[PBEsol] Ag2Ca3Ge4 (C2/m): bulk modulus = 60 GPa
[r2SCAN] Co4NiPtAl6 (C2/m): ΔEf = -0.65 eV per atom
[PBEsol] TiNb2CN2 (I4/mmm): softest optical mode frequency at q = 0 (negative if unstable) = 135.5 cm^-1
[PET-MAD-S 1.6 (machine-learned potential)] RbK2I3 (P-3m1): Hill shear modulus = 6.74 GPa, Hill Young's modulus EH = 16.85 GPa, elastic stiffness coefficient c11 = 19.55 GPa, elastic stiffness coefficient c12 = 5.29 GPa, elastic stiffness coefficient c13 = 8.62 GPa, elastic stiffness coefficient c33 = 17.14 GPa
[HSE06] (11-20) Co2Fe surface (P-3m1), 7.9 Å thick film: computed Eg = 0.00 eV
[r2SCAN] Y2FeAl4Ge2 (I4/mmm), neutral Y vacancy, 36-atom cell: average outward relaxation of the first-neighbor shell around the defect = -0.054 Å, maximum host-atom displacement = 0.112 Å
[r2SCAN+SOC] (100) BBaRh surface (P4/nmm), 9.7 Å thick film (remark: doubtful): average DOS within approximately ±0.2 eV of the Fermi level = 0.653 states/eV per atom
[MS1] (11-20) BaCuPdSi surface (R3m), 4.2 Å thick film: WF = 2.75 eV
[r2SCAN+rVV10] (100) NiPTa surface (Pnma), 9.1 Å thick film: average DOS within approximately ±0.2 eV of the Fermi level = 0.548 states/eV per atom
[r2SCAN+rVV10] (11-20) CoRh4 surface (R-3m), 6.6 Å thick film: total magnetic moment per atom = 0.88 μB/atom
[HSE06+D3(BJ)] Br2HLa (P63/mmc): computed largest Eg near the Fermi energy = 4.939 eV, computed energy separation between the highest filled and lowest empty states = 4.939 eV
[r2SCAN+SOC] (110) Sc4SeTe4 surface (C2/m), 11.3 Å thick film (remark: doubtful: it includes the strain energy of another functional's geometry): surface energy γ = 0.96 J/m²